Calculated properties

Crystal  Space group  System  Method  Remark  Result
gaseous BMe2(OSiH3)  -  name: dimethyl(siloxy)borane  ωB97M-V without VV10//ωB97X-D3(BJ)  -  μ 0.69 D
wurtzite-type Al0.67Sc0.33N with lanthanum substituted on 12.5% of the cation sites  -  relaxed lattice parameters and positions (zero stress), one Al26Sc16La6N48 SQS, no configurational averaging  r2SCAN+rVV10  -  CN_eff(N) 3.5; mean bond distance of N to its bonded neighbours 1.983 Å
cubic yttria  -  vacant O site paired with a vacant O site, charge +1, spin 1/2, about C2 symmetry, nucleus: O with 4 Y at 2.25 to 2.36 Å, 4.72 Å from the atom with the most spin, mean of 2 alike  r2SCAN on HSE06 geometries  in a test radical the isotropic part was over 25% off the all-electron value  ¹⁷O isotropic hyperfine coupling constant -5.30 MHz; axial component of the ¹⁷O hyperfine tensor, (A∥ − A_iso)/2 -1.37 MHz
a free-standing (100) film of 8 cation layers cut from rock salt (Fm-3m) MgO  -  2×2 cell, with 2 H2O taken up on each face per 35 Å² cell  one-shot HSE06 on r2SCAN+rVV10 orbitals and geometries  not checked against measurements; sensitive to the arrangement of H; the k-mesh can miss a band edge  χ (bulk CBM, two-surface average) -0.17 eV
HF attack on a Zr(OH)2F-OZr(OH)3 cluster representing ZrO2 with Zr–O bond rupture in aqueous medium  -  microsolvated by 3 extra waters, 1 mol/L etchant, metal binds the entering ligand first  ωB97M-V/SMD//B3LYP-D4  this method missed its lab check; another path, with a much lower barrier, may be taken instead; the metal has fewer neighbors than in many solids, so may react far more easily than its film; the metal may hold too few waters; ωB97M-V's barriers on metals are below measured ones; forms with a further bridge, which can be much lower, were left out  electronic part (gas phase) of the Gibbs activation barrier at 25 °C 24.2 kJ/mol; ΔΔG‡_solv (continuum model, 25 °C) 30.3 kJ/mol; contribution of the zero-point energy change to the free energy of activation at 25 °C -15.8 kJ/mol; thermal enthalpy term in the activation free energy at 25 °C 2.1 kJ/mol; entropy term (-TΔS) of the free energy barrier at 25 °C -5.1 kJ/mol
scandium trialuminide  Pm-3m  randomly placed Sc atoms on Al sites, 5.8 defects per 100 lattice sites, i.e. 8% of the Al sublattice  r2SCAN on PBEsol geometries  -  density of states at the Fermi level 0.43 states/(eV atom)
wurtzite-type GaN with lutetium substituted on 50% of the cation sites  -  cell and ions relaxed to zero stress, one Ga24Lu24N48 SQS cell, single ferroelectric domain  DFT (LDA)  not checked against measurements  stress-form piezoelectric constant (e33) 2.49 C m⁻²; stress-form piezoelectric constant (e31) -0.62 C m⁻²; stress-form piezoelectric constant (e15) -0.22 C m⁻²; e31,eff of a substrate-clamped thin film -2.55 C m⁻²
aqueous conversion of [MoO2(C2H5O2)(OH)(H2O)] (distorted octahedral, singlet, ligand bound by 1 alcohol O and 1 alcohol OH, protonated at coordinated alcohol O) to [MoO2(C2H6O2)(OH)2] (trigonal bipyramidal, singlet, ligand bound by 1 alcohol OH, protonated at alcohol O and coordinated alcohol O)  -  balanced by liquid water; ligand, in any protonation state: ethylene glycol  ωB97M-V/SMD//B3LYP-D4 with no outer waters  not checked against measurements  standard free energy change ΔG° at 25 °C 12.9 kJ/mol
dissociation of H from adsorbed AlH2(CH3CH(CH3)O), leaving AlH(CH3CH(CH3)O)* with H* also adsorbed, on the Al-terminated (110) facet of Al3Ti  -  -  harmonic transition-state theory on rev-vdW-DF2  this method missed its lab check on barriers  log₁₀ of the forward rate constant kf (s⁻¹) at 200 °C 9.8; log₁₀ of the forward rate constant kf (s⁻¹) at 300 °C 10.4; log₁₀ of the forward rate constant kf (s⁻¹) at 400 °C 10.9; base-10 logarithm of the per-site reverse rate constant in s⁻¹ at 300 °C and unit coverages 10.4; log₁₀ of the surface reaction probability per collision from the gas phase at 300 °C 0.0
the aqueous cleavage of the Al-O bond of Al(OH)F(H2O)-OAl(OH)2(H2O) (a cluster model of Al2O3) by HCl  -  3 further explicit waters, etchant at 1 mol/L, its parts already together, a path on which the metal first binds the new group  LC-ωPBE-D3(BJ)/SMD//B3LYP-D4  this method missed its lab check; includes the metal's uptake of water; the metal may hold too few waters; forms with a further bridge, which can be much lower, were left out  Gibbs free energy of association of the separated reactants into the reactant complex at 25 °C -65.1 kJ/mol; activation free energy from the separated reactants to the first transition state (Al–Cl bond formation) at 25 °C -20.4 kJ/mol; free energy at 25 °C of the intermediate with the bond unbroken and a new non-aqua ligand on the metal centre, relative to the isolated reactants -55.7 kJ/mol; G(TS2) − G(separated reactants) for the Al–O bond-breaking step at 25 °C 5.4 kJ/mol; product-complex free energy at 25 °C, referenced to the free reactants -37.1 kJ/mol
decomposition of adsorbed cyclo[CCHCH2CH2CHCHCHCH] to adsorbed cyclo[CCHCH2CHCHCHCHCH] and adsorbed H on Si-terminated IrSi(011) (cell axes b < a < c)  -  -  r2SCAN+rVV10//rev-vdW-DF2  the same calculation in rev-vdW-DF2 missed its lab check  activation energy from the adsorbed reactant 1.18 eV
pristine Cu(111)  -  reaction HfCl4 → HfCl3* + Cl* at a full inhibitor layer of pyridine (bound by pyridine → C5H4N* + ½ H2; 4.7 per nm²), in-plane cell area 1.48 nm², pressure of the gas 10 Pa  transition-state theory on r2SCAN+rVV10  not checked against measurements; the inhibitors move aside, over an unknown barrier; the product can fall back, so it assumes a further step that takes 1 s; with estimated vibrations  log10(net TOF / s⁻¹) at 150 °C, without competing reactions -16.6; log10(net TOF / s⁻¹) at 250 °C, without competing reactions -15.7; log10(net TOF / s⁻¹) at 350 °C, without competing reactions -15.1
dissociation of adsorbed SiN into adsorbed N and Si on Al-terminated Al3Ta(110)  -  -  rev-vdW-DF2  this method missed its lab check; the top lies below the separated reactants or products  activation energy from the adsorbed reactant 0.86 eV
IrAl3  P6_3/mmc  r²SCAN geometry  HSE06 + Boltzmann transport with a constant relaxation time  the same calculation in r2SCAN missed its lab check on Hall coefficients for a constant mean free path; a component's sign depends on the scattering that is assumed  normal Hall coefficient at 295 K (low field along a, negative for n-type conduction) 10.6 ×10⁻¹⁰ m³/C; weak-field ordinary Hall constant at 295 K for a c-axis field (positive if hole-like) 22.7 ×10⁻¹⁰ m³/C; directionally averaged low-field Hall coefficient R0 at T = 295 K 14.6 ×10⁻¹⁰ m³/C
zinc-blende GaAs  F-43m  Bi on Ga's site, neutral, 1e20 defects/cm³  HSE06 (partly with r2SCAN force constants) + T-matrix and Boltzmann transport  the same calculation in r2SCAN missed its lab check; from a small supercell, whose images affect the defect strongly  lattice thermal conductivity at 300 K with defect scattering from the mass difference only 26.4 W/m-K; lattice thermal conductivity at 300 K with defect scattering from force-constant changes only 22.6 W/m-K
Ce-doped m-ZrO2 (P21/c), 9.38 cat% Ce  -  relaxed lattice parameters and positions (zero stress), one Zr29Ce3O64 SQS, no configurational averaging  DFT-PBEsol  -  pseudocubic lattice parameter, shortest axis 5.176 Å; intermediate pseudocubic lattice parameter 5.232 Å; longest edge of the pseudocubic cell 5.340 Å